Computed values

Within r²SCAN+U, Ti6O11 in P1 is found to have a density of 4.24 g/cc and a decomposition energy ΔEd (compound minus competing phases) of 3 meV atom⁻¹. Within r²SCAN with the gap of HSE06, with independent particles, NaCu3Re6Te3S8 in R-3c is found to have a highest principal refractive index n_max (1310 nm) of 3.12. Ca2Pr4Zn3 in I4/mmm was studied in r²SCAN (remark: 4f levels left out), where its theoretical VBM–CBM gap equals 0.0 eV. Within r²SCAN, LaZnO in R-3m is found to have a bulk elastic modulus of 73 GPa. SrCa2MgTe4 in R-3m was studied in r²SCAN, where its theoretical Eg^dir equals 2.84 eV. PdSiO2 in P63/mmc was studied in r²SCAN (remark: the magnetic order is undecided), where its total magnetic moment per atom equals 0.1 μ_B/atom. BaLa2MnSeS4 in I4/mcm (wavelength: 193) was studied in HSE06, where its index of refraction at λ = 193 nm (HSE06) equals 2.25 and its birefringence at 193 nm from the HSE06 band structure equals 0.370. MoO2F in P4/mmm was studied in r²SCAN+rVV10, where its maximum local magnetic moment equals 0.47 μ_B, its saturation magnetisation μ_0M_s equals 0.00 T, its absolute spin polarisation at the Fermi level equals 0.00 % and its min(E_non-FM) − EFM equals -12 meV per magnetic atom. MgAl4SiP6 in I212121 was studied in HSE06, where its theoretical VBM–CBM gap equals 2.2 eV. Ti5W3C8 in R-3m was studied in r²SCAN, where its shear modulus equals 219 GPa and its elastic modulus equals 533 GPa. InHfS2 in P63/mmc was studied in rev-vdW-DF2, where its density equals 6.81 g/cc, its decomposition energy ΔEd (compound minus competing phases) equals 67 meV atom⁻¹ and its total DOS at the Fermi energy equals 0.57 per eV per atom. Within r²SCAN, Be2B2O5 in P21 (temperature: 300) is found to have a c-axis phonon thermal conductivity κph at T = 300 K (Boltzmann transport equation, r²SCAN meta-GGA) of 63.03 W/m·K. germanium disulfide in P42/nmc was studied in r²SCAN+D4, where its bulk elastic modulus equals 33 GPa. Experimentally, GeS2 (amorphous) has a bulk modulus of 13.5 GPa. Within r²SCAN, W2CuAl4Si in Pmm2 is found to have an E_f of -0.1 eV atom⁻¹. Within r²SCAN, ordered TaW0.5Mo0.5N in P4mm is found to have a density of 14.98 g/cc, a decomposition energy ΔEd (compound minus competing phases) of 49 meV atom⁻¹, a cohesive energy of 7.37 eV atom⁻¹ and a total DOS at the Fermi energy of 0.23 per eV per atom. The (211) surface of Nb4O3N in Pm-3m was studied in r²SCAN, where its surface energy σ equals 0.0 J/m2. Hf3Ru3As2Te in P-62m was studied in r²SCAN+rVV10, where its density equals 12.27 g/cc, its decomposition energy ΔEd (compound minus competing phases) equals 128 meV atom⁻¹, its cohesive energy equals 6.14 eV atom⁻¹ and its total DOS at the Fermi energy equals 0.31 per eV per atom. Within r²SCAN, La2HgO4 in P-3m1 is found to have a shear modulus of 17 GPa and an elastic modulus of 48 GPa. Within r²SCAN, Hf2BTe in P63/mmc is found to have an E_f of -0.9 eV atom⁻¹. Within r²SCAN, Cu3GeO4 in C2/m (remark: the magnetic order is undecided) is found to have a maximum local magnetic moment of 0.65 μ_B, a saturation magnetisation μ_0M_s of 0.13 T and a min(E_non-FM) − EFM of 0.0 meV per magnetic atom. Within r²SCAN, scandium aluminate perovskite is found to have a density of 4.29 g/cc, a decomposition energy ΔEd (compound minus competing phases) of 15 meV atom⁻¹ and a cohesive energy of 6.80 eV atom⁻¹. In the lab, it shows a density of 4.28 g/cm³ (perovskite). Within r²SCAN, NaBe2AlO4 in R-3m is found to have a shear modulus of 133 GPa and an elastic modulus of 320 GPa. Nb6InSi in Pmna was studied in isotropic Eliashberg theory in r²SCAN, where its superconducting critical temperature Tc from the isotropic Eliashberg equations equals 19.8 K. ScSb3O6 in P21 was studied in r²SCAN+rVV10, where its E_f equals -2.0 eV atom⁻¹. ScH3 in Fm-3m was studied in r²SCAN, where its E_f equals -0.5 eV atom⁻¹. PbC2NH8I2Br in P1 was studied in r²SCAN, where its total magnetic moment per atom equals 0.0 μ_B/atom. Within r²SCAN+rVV10, the (010) surface of ZnBeTe2 in Pna21 is found to have an E_vac − E_VBM of 5.4 eV. zinc titanium nitride in Pna21 was studied in r²SCAN+rVV10, where its theoretical VBM–CBM gap equals 2.7 eV. RhIr3S6 in P-1 (temperature: 300) was studied in Boltzmann equation in PET-MAD, on a structure that the potential relaxed and DFT didn't, where its mean lattice thermal conductivity κL at 300 K (BTE, machine learning potential) equals 23.55 W/m·K, its phonon thermal conductivity in the direction of highest conductivity at 300 K from Boltzmann transport calculations with an ML potential equals 28.01 W/m·K, its lowest directional lattice thermal conductivity at 300 K from the Boltzmann transport equation with a machine-learning interatomic potential equals 19.75 W/m·K, its lattice thermal conductivity anisotropy ratio κ_max/κ_min at 300 K (BTE, machine-learned potential) equals 1.42, its Tr(κL)/3 of the isotope-pure crystal at 300 K from the phonon Boltzmann equation with an ML interatomic potential equals 23.81 W/m·K and its average phonon linewidth-to-frequency ratio at 300 K from the Boltzmann transport equation with a machine-learned interatomic potential equals 0.36 %. W3Si4O8S6 in C2/m was studied in r²SCAN+rVV10, where its mean atomic volume equals 16 Å3/atom. Al2Ti3Si2O13 in P31m was studied in r²SCAN, where its shear modulus equals 85 GPa and its elastic modulus equals 221 GPa. Within r²SCAN, LiMgB2 in R3m is found to have an E_f of -0.1 eV atom⁻¹.